Simulation summary

[DD-PBE0 on HSE06 geometries] monoclinic ZrO2, O vacancy, charge -1, spin 1/2, on the O site with 4 Zr at a mean 2.21 Å, about C1 symmetry, nucleus: Zr with 6 O at 2.10 to 2.29 Å, with the most spin (remark: hardly checked against measurements for such a metal; the orbital term is left out, and may be large; the isotropic part lacks core polarization): axial ⁹¹Zr hyperfine coupling b (A∥ = a + 2b) = -8.45 MHz
[HSE06 on r2SCAN geometries] a-InGaZnO (In:Ga:Zn = 1:3:2), O atom (bonded to 2 Ga and 1 Zn; 3.47 Å from the defect) at an O vacancy holding two H (charge +2; as one H on metal and a hydroxyl; the missing O was bonded to 2 Ga and 1 Zn; nearest metals Ga at 1.7 Å, Zn at 1.9 Å, Ga at 2.5 Å, Ga at 3.1 Å and In at 3.5 Å) (remark: such values missed their lab check; a learned potential made the glass): quadrupole coupling C_Q of ¹⁷O = 6.14 MHz
[r2SCAN meta-GGA] wurtzite-type GaN, ε = +1% (biaxial), (0001) film, collective wurtzite-to-wurtzite inversion via the layered-hexagonal geometry (remark: the same calculation in r2SCAN+rVV10 missed its lab check; real films switch at far lower fields): intrinsic coercive field from the path's steepest slope (forward) = 43.3 MV/cm, intrinsic coercive field from the path's steepest slope (backward) = 43.2 MV/cm
[r2SCAN+rVV10] β-Si3N4(0001) (NH2: 6.0 nm⁻², NH: 6.0 nm⁻²), band of the antisymmetric N-H stretch of hydrogen-bonded NH2 bonded to Si (one mode per cell) at the reacting site after the step Mo(CO)6 → Mo(CO)5* + CO, in-plane cell area of 1.5 nm² (remark: such values missed their lab check in r2SCAN+rVV10; the product may have lower forms; rough for a hydrogen-bonded group): anharmonic wavenumber (Morse estimate) = 3455 cm-1
[r2SCAN+rVV10] single Cd atom on freestanding monolayer 1H-MoSe2 with a V_Mo defect, at its adsorption site: Bader charge of Cd = 0.79 e, Hirshfeld moment of Cd = 0.05 μB, net spin moment = 2 μB, shortest Cd-Se distance = 2.73 Å
[r2SCAN meta-GGA] N_O in low-density a-InGaZnO4 (5.53 g/cm³), first shell of the O site before the defect is introduced: Ga at 1.90 Å, In at 2.25, 2.25 and 2.32 Å (remark: a learned potential made the glass; not checked against measurements, and a related check on crystals missed; a single hole may be bound too weakly; one site in one model): transition level below conduction band (+1/0) = 0.74 eV, transition level below conduction band (0/-1) = 0.54 eV, transition level above valence band (+1/0) = 0.62 eV, transition level above valence band (0/-1) = 0.82 eV
[DFT (PBEsol)] anatase-phase TiO2 in which cerium replaces 4 of the titanium atoms in 8 formula units, one quasirandom arrangement, sp. gr. P21, ideal anatase axes labeled so that a ≤ b, monodomain at T = 0 K, cell parameters fixed at zero-stress values (remark: the same calculation in r2SCAN+rVV10 missed its lab check; the anatase cell is probably only metastable; the anatase cell is partly reconstructed; functionals disagree on how polar it is): lowest principal static permittivity = 22.1, middle principal static permittivity = 27.7, highest principal static permittivity = 32.8
[ωB97M-V//r2SCAN+rVV10] a-HfO2 slab with 6.7 surface OH per nm², reaction O-H* + Hf(NMe2)4 → O-Hf(NMe2)3* + HNMe2 (Hf(NMe2)4 = tetrakis(dimethylamido)hafnium) at a full inhibitor layer of aniline (bound by aniline + OH* → C6H6N* + H2O; 4.2 per nm²), A = 1.19 nm² per cell (remark: not checked against measurements; a surface atom is drawn up, over an unknown barrier; an unconfirmed saddle; one patch of a glass that a learned potential made): transition-state energy (relative to the separated reactants) = 1.57 eV, activation barrier (from the adsorbed state) = 2.39 eV, shift of the transition-state energy by the inhibitor (inhibited less uninhibited surface, each at its best site) = 3.70 eV
[DFT (PBEsol)] NbS in P-6m2 (remark: not checked against measurements): product ρλ of resistivity and mean free path (constant mean free path, along a) = 9.40 ×10⁻¹⁶ Ω m², product ρλ of resistivity and mean free path (constant mean free path, along c) = 6.08 ×10⁻¹⁶ Ω m², product ρλ of resistivity and mean free path (constant mean free path, averaged over directions) = 7.95 ×10⁻¹⁶ Ω m²
[r2SCAN meta-GGA] Rh in Fm-3m, free-standing [110] nanowire (d = 0.81 nm), 10 atoms per unit cell, T = 300 K, transport along the wire axis, projected onto atomic spheres (remark: magnetic here, unlike the bulk, perhaps spuriously; functionals differ widely on its moments; a lower magnetic state may have been missed): share of the ballistic conductance (on the undercoordinated atoms) = 77.0 %
[r2SCAN-D4//ωB97X-D3(BJ)] gas-phase reaction RuCp2 + Si(OH)(NH2)3 → Ru(OSi(NH2)3)Cp + CpH, second reactant: a molecular model of a silanol on nitride; surface modeled: silicon nitride (remark: not checked against measurements; the saddle lies below the separated products; another of the model's groups binds in the highest saddle, which may lie too low; part of the path wasn't followed, so the barrier may be higher): activation enthalpy at 298 K (from separated reactants, singlet path) = 144.9 kJ/mol
[r2SCAN meta-GGA] a-InGaZnO (In:Ga:Zn = 1:3:6), O atom (bonded to 2 Ga and 2 Zn at 1.89 to 2.17 Å), quenched sample no. 2, free of defects (remark: such values missed their lab check; a learned potential made the glass): quadrupole coupling C_Q of ¹⁷O = -2.50 MHz, field-gradient asymmetry η = 0.74